- an isolated pair of neutral C and Zr atoms, lowest electronic state found, head-on collision, by centre-of-mass energy: scalar-relativistic LDA (remark: not checked against measurements) distance of closest approach at 1000 eV 0.3963 angstrom, distance of closest approach at 3000 eV 0.2511 angstrom